DFT results

Crystal & Case & Method & Remark & Result \\
\hline
InP(110) surface carrying 2.0 adsorbed oxygen atoms per nm², with no adsorbates beforehand & 1.47 nm² cell & r²SCAN+rVV10 & a rebuilt layer, which a real surface needn't reach & ⟨q$_{Bader}$⟩ of added O with 1 In and 1 P neighbours -1.47 e; mean O–In interatomic distance for added O bonded to 1 In and 1 P 2.135 angstrom; mean O–P interatomic distance for added O bonded to 1 In and 1 P 1.527 angstrom \\
H$_3$PO$_4$ attack on a MoO$_2$(OH)-OMoO$_2$OH cluster representing MoO$_3$ with Mo–O bond rupture in aqueous medium & 1 further explicit water, etchant at 1 mol/L, a path on which the metal first binds the new group & LC-ωPBE-D3(BJ)/SMD//B3LYP-D4 & this method missed its lab check; the metal has fewer neighbors than in many solids, so may react far more easily than its film; the metal may hold too few waters; ωB97M-V's barriers on metals are below measured ones; forms with a further bridge, which can be much lower, were left out & Gibbs energy of activation at 25 °C taken as the largest increase from the reactants or any preceding minimum 35.9 kJ/mol; log10 of the reaction rate per bond in 1/s from the Eyring equation at 25 °C with 1 M etchant 6.5 \\